Computed values

[r2SCAN+rVV10] TaWSe3Te [Imm2]: lattice parameter along the a axis = 3.433 angstrom, unit cell dimension b = 26.83 angstrom, lattice parameter c = 5.940 angstrom
[DFT-HSE06] CaGe2O5 [P-1], Na substituting for Ge (site 1 of 3), 1 in 8: calculated widest band gap in the vicinity of the Fermi level = 2.403 eV, calculated ε(lowest unoccupied) − ε(highest occupied) = 2.403 eV, total spin magnetic moment of the cell = 3 μB